{"formula": "tetragonal MoGe2", "experimental value": "MoGe2 (phase not stated): band gap 0 eV (metallic, no gap)", "xc": "HSE06", "calculated band gap [eV]": 0.00}
{"formula": "HfTiCu", "sg": "P4/nmm", "xc": "HSEsol", "calculated band gap [eV]": 0.00}